Calculated properties

1. single Ru adatom on one pseudomorphic layer of Zn grown on Cu(111): transition-state theory on PBEsol with r2SCAN+rVV10's prefactor (remark: not checked against measurements; the adatom is metastable, as it's lower once it enters or rearranges the surface; functionals disagree on its spin; the added element's arrangement is assumed) rate constant k_hop(25 °C) per path, easiest direction 2.6e+06 s⁻¹, rate constant k_hop(100 °C) per path, easiest direction 4.4e+07 s⁻¹, rate constant k_hop(250 °C) per path, easiest direction 1.1e+09 s⁻¹, rate constant k_hop(400 °C) per path, easiest direction 6.5e+09 s⁻¹
2. single Mo adatom on 1.5% biaxially tensile-strained Ru(0001): transition-state theory on PBEsol with r2SCAN+rVV10's prefactor (remark: not checked against measurements) rate constant k_hop(25 °C) per path, easiest direction 460 s⁻¹, rate constant k_hop(100 °C) per path, easiest direction 42000 s⁻¹, rate constant k_hop(250 °C) per path, easiest direction 7.4e+06 s⁻¹, rate constant k_hop(400 °C) per path, easiest direction 1.3e+08 s⁻¹